## amorphous InGaZnO4 (cooled at 3 K/ps), Ga atom (bonded to 4 O; 3.65 Å from the defect) at an O vacancy (charge 0; the missing O was bonded to 1 In and 2 Ga; nearest metals Ga at 1.5 Å, Ga at 1.7 Å, In at 2.4 Å, In at 3.2 Å and Ga at 3.6 Å)
DFT (r2SCAN) results
remark: not checked against measurements; a learned potential made the glass; with the core hole its sign may differ
initial-state Ga 1s binding-energy shift (relative to its element's mean in the defect-free film): -0.09 eV
initial-state Ga 1s binding-energy shift (relative to the same atom without the defect): -0.08 eV